r2SCAN+rVV10 predicts that ZrCl4 adsorbed on fluorinated wurtzite ZnO(0001), with 5.6 bridging F per nm² (coverage 0.92 per nm², intact) (remark: the slab has an unscreened polarization field; at best metastable, as a reacted form is lower in r2SCAN+rVV10; a bond of the surface opens) has a length of the shortest adsorbate-to-surface Cl-Zn bond of 2.33 Å, a length of the shortest adsorbate-to-surface Zr-F bond of 2.07 Å and a largest change in Zr–Cl bond distance upon adsorption of 0.320 Å.